First-principles data

## K$_{2}$Cu$_{2}$MnCl$_{6}$ (space group C2/m)
r2SCAN+U+rVV10 results
net moment: 0.00 μB per atom

## Cr$_{2}$CoGe (space group F$\bar{4}$3m)
DFT (r2SCAN) results
net moment: 0.26 μB per atom

## Zr$_{2}$Co$_{2}$Zn$_{3}$ (space group C2/m)
DFT (r2SCAN) results
net moment: 0.00 μB per atom

## FeNi (space group I41/amd)
DFT (r2SCAN) results
net moment: 1.84 μB per atom
experiment: Fe0.5Ni0.5 (alloy, Fm-3m): saturation moment per atom = 1.56 μB (single crystal, 300 K, disordered, volume magnetization)

## CeEu$_{2}$Si$_{4}$ (space group Immm)
DFT (r2SCAN) results
net moment: 1.94 μB per atom

## Cs2YPaSe4 (space group P2/m)
r2SCAN+rVV10 results
net moment: 0.00 μB per atom

## NbVNiIr (space group Pmmm)
DFT (r2SCAN) results
net moment: 0.00 μB per atom

## K$_{4}$NaPa$_{3}$S$_{8}$ (space group R$\bar{3}$m)
r2SCAN+rVV10 results
net moment: 0.25 μB per atom

## Ce$_{2}$U$_{2}$O$_{7}$ (space group Fd$\bar{3}$m)
r2SCAN+U results
net moment: 0.55 μB per atom

## Sc3Ni8Pd (space group R3m)
DFT (r2SCAN) results
net moment: 0.14 μB per atom

## Sc$_{2}$ZrZn (space group P4/mmm)
DFT (r2SCAN) results
net moment: 0.00 μB per atom

## Tl2AcNp3O12 (space group R-3m)
DFT (r2SCAN) results
net moment: 0.00 μB per atom

## LiZnFeF$_{6}$ (space group P321)
r2SCAN+U results
net moment: 0.00 μB per atom

## Li2MgMnBr6 (space group R3)
r2SCAN+U results
net moment: 0.00 μB per atom

## Cr$_{2}$RuRh$_{9}$ (space group P4/mmm)
DFT (r2SCAN) results
net moment: 0.00 μB per atom

## TiFePtAl (space group F$\bar{4}$3m)
DFT (r2SCAN) results
net moment: 0.00 μB per atom

## Ba$_{2}$VOF$_{6}$ (space group Cc)
r2SCAN+U results
net moment: 0.10 μB per atom

## Bi$_{2}$MnF$_{11}$ (space group C2/c)
r2SCAN+U results
net moment: 0.21 μB per atom

## Ag2VCl5 (space group Imm2)
r2SCAN+U+rVV10 results
net moment: 0.00 μB per atom

## Nb$_{2}$MnB$_{2}$ (space group P4/mbm)
DFT (r2SCAN) results
net moment: 0.00 μB per atom

## LaCoSi (space group P4/nmm)
r2SCAN+rVV10 results
net moment: 0.00 μB per atom

## KTi2Cl7 (space group P21/m)
r2SCAN+U+rVV10 results
net moment: 0.00 μB per atom

## Sc$_{2}$Zr$_{2}$Co$_{2}$In$_{5}$ (space group P2/m)
DFT (r2SCAN) results
net moment: 0.00 μB per atom

## LiAgMn$_{2}$Br$_{6}$ (space group R3)
r2SCAN+U+rVV10 results
net moment: 0.00 μB per atom

## ScUF$_{6}$ (space group Fm$\bar{3}$m)
r2SCAN+U results
net moment: 0.38 μB per atom

## ZrCrCo$_{4}$ (space group F$\bar{4}$3m)
DFT (r2SCAN) results
net moment: 1.64 μB per atom

## SrCrTeO$_{6}$ (space group P$\bar{3}$1c)
DFT (r2SCAN) results
net moment: 0.00 μB per atom

## Sc$_{4}$ZrGa$_{5}$ (space group P4/mmm)
DFT (r2SCAN) results
net moment: 0.00 μB per atom

## AgCoF$_{4}$ (space group P2$_{1}$/c)
r2SCAN+U results
net moment: 0.00 μB per atom

## CaFe3(CO3)4 (space group R3)
r2SCAN+U results
net moment: 0.00 μB per atom

## Pd$_{4}$Pt$_{3}$Cu (space group C2/m)
DFT (r2SCAN) results
net moment: 0.27 μB per atom

## ScAlCr2S6 (space group R3)
DFT (r2SCAN) results
net moment: 0.60 μB per atom